| Compound | Space group | System | Theory | Remark | Result |
|---|---|---|---|---|---|
| Hf4CN | Cmmm | - | SevenNet-l3i5 (machine-learned potential) | - | formation energy from the elements -0.9 eV atom⁻¹ |
| In₄TeSeS₂ | Cm | isolated sheet, 3 layers | PBE+D3(BJ) | doubtful | conduction band minimum below the vacuum level 4.4 eV |